Within PET-OMat-S (machine-learned potential), Hf₂Fe₂RhPdAl₂ (space group P-4m2, No. 115) is found to have an elastic constant C44 of 82.33 GPa, a Poisson's ratio (Hill average) of 0.323, a longitudinal speed of sound in a polycrystal of 5.122 km/s, a transverse speed of sound in a polycrystal of 2.619 km/s and an elastic Debye temperature of 355.6 K.

Within GGA-PBEsol, SO₃ (sulfur trioxide) (space group R-3c, No. 167) is found to have an elastic constant C44 of 287.2 GPa, a Poisson's ratio (Hill average) of 0.087, a longitudinal speed of sound in a polycrystal of 10.42 km/s, a transverse speed of sound in a polycrystal of 7.008 km/s and an elastic Debye temperature of 1150 K.

Within PET-OMat-S (machine-learned potential), HfTaO₄ (space group P-42₁m, No. 113) is found to have an elastic constant C44 of 84.89 GPa, a Poisson's ratio (Hill average) of 0.330, a longitudinal speed of sound in a polycrystal of 6.011 km/s, a transverse speed of sound in a polycrystal of 3.025 km/s and an elastic Debye temperature of 436.7 K.

Ba₃Ta₂CrO₉ (space group P-3m1, No. 164) was studied in MACE-MPA-0 (machine-learned potential), where its elastic constant C44 equals 52.72 GPa, its Poisson's ratio (Hill average) equals 0.127, its longitudinal speed of sound in a polycrystal equals 4.356 km/s, its transverse speed of sound in a polycrystal equals 2.847 km/s and its elastic Debye temperature equals 384.9 K.

Within SevenNet-l3i5 (machine-learned potential), Co₂Cu₇ (space group P-31m, No. 162) is found to have an elastic constant C44 of 46.87 GPa, a Poisson's ratio (Hill average) of 0.377, a longitudinal speed of sound in a polycrystal of 5.378 km/s, a transverse speed of sound in a polycrystal of 2.390 km/s and an elastic Debye temperature of 355.7 K.

Within PET-OMat-S (machine-learned potential), NiPt₄Al₅ (space group P3m1, No. 156) is found to have an elastic constant C44 of 16.79 GPa, a Poisson's ratio (Hill average) of 0.397, a longitudinal speed of sound in a polycrystal of 4.032 km/s, a transverse speed of sound in a polycrystal of 1.666 km/s and an elastic Debye temperature of 227.6 K.

Experimentally, Sn (I41/amd) has a transverse speed of sound of 1.67 km/s (293 K, isotropic solid). Experimentally, Sn (body-centred tetragonal, I41/amd) has a Knoop hardness of 7 kgf/mm², or 0.069 GPa. Experimentally, Sn (phase not stated) has a longitudinal speed of sound of 3.32 km/s (plate (bulk) velocity). Experimentally, Sn (tetragonal, I41/amd) has a Poisson's ratio of 0.33 (298 K). Experimentally, Sn (white, I41/amd) has a Debye temperature of 189 K. Within GFN1-xTB (tight binding), hexagonal diamond tin (space group P6₃/mmc, No. 194) is found to have an elastic constant C44 of 17.71 GPa, a Poisson's ratio (Hill average) of 0.340, a Vickers hardness (empirical estimate) of 3.118 GPa, a longitudinal speed of sound in a polycrystal of 3.865 km/s, a transverse speed of sound in a polycrystal of 1.902 km/s and an elastic Debye temperature of 195.2 K.

ScInSe₂ (space group R-3m, No. 166) (cell parameters taken from DyInSe₂) was studied in GGA-PBEsol, where its elastic constant C44 equals 22.14 GPa, its Poisson's ratio (Hill average) equals 0.225, its longitudinal speed of sound in a polycrystal equals 3.498 km/s, its transverse speed of sound in a polycrystal equals 2.083 km/s and its elastic Debye temperature equals 229.3 K.

Hf₆RhSn₂ (space group P-62m, No. 189) was studied in SevenNet-0 (machine-learned potential), where its elastic constant C44 equals 26.72 GPa, its Poisson's ratio (Hill average) equals 0.444, its longitudinal speed of sound in a polycrystal equals 3.193 km/s, its transverse speed of sound in a polycrystal equals 1.011 km/s and its elastic Debye temperature equals 123.6 K.

AlPd₂Cu (space group P4/mmm, No. 123) was studied in EAM (force field) (remark: doubtful: it relaxed to a cell whose proportions differ from the given one's by over 8%), where its elastic constant C44 equals 60.56 GPa, its Poisson's ratio (Hill average) equals 0.359, its longitudinal speed of sound in a polycrystal equals 4.761 km/s, its transverse speed of sound in a polycrystal equals 2.232 km/s and its elastic Debye temperature equals 306.2 K.

Within HSE12s, Mg₂NiAg (space group Fm-3m, No. 225) is found to have an elastic constant C44 of 48.94 GPa, a Poisson's ratio (Hill average) of 0.328, a longitudinal speed of sound in a polycrystal of 4.540 km/s, a transverse speed of sound in a polycrystal of 2.296 km/s and an elastic Debye temperature of 303.4 K.

Within r²SCAN, CoIr3 (space group Pm-3m) is found to have an elastic constant C44 of 238.7 GPa, a Poisson's ratio (Hill average) of 0.258, a longitudinal speed of sound in a polycrystal of 5.602 km/s, a transverse speed of sound in a polycrystal of 3.200 km/s and an elastic Debye temperature of 446.0 K.

InSnPS₆ (space group R3, No. 146) was studied in MACE-MPA-0 (machine-learned potential), where its elastic constant C44 equals 15.43 GPa, its Poisson's ratio (Hill average) equals 0.314, its longitudinal speed of sound in a polycrystal equals 4.404 km/s, its transverse speed of sound in a polycrystal equals 2.295 km/s and its elastic Debye temperature equals 276.0 K.

Mn₁₂Si₅ (space group R32, No. 155) was studied in PET-OMat-S (machine-learned potential), where its elastic constant C44 equals 72.84 GPa, its Poisson's ratio (Hill average) equals 0.309, its longitudinal speed of sound in a polycrystal equals 6.173 km/s, its transverse speed of sound in a polycrystal equals 3.247 km/s and its elastic Debye temperature equals 476.8 K.

Within PET-OMAD-S (machine-learned potential), WMo₂Si₂C₅ (space group R3m, No. 160) is found to have an elastic constant C44 of 47.23 GPa, a Poisson's ratio (Hill average) of 0.357, a longitudinal speed of sound in a polycrystal of 6.753 km/s, a transverse speed of sound in a polycrystal of 3.182 km/s and an elastic Debye temperature of 470.2 K.

CaIn (space group Pm-3m, No. 221) was studied in HSE, where its elastic constant C44 equals 38.80 GPa and its Poisson's ratio (Hill average) equals 0.227.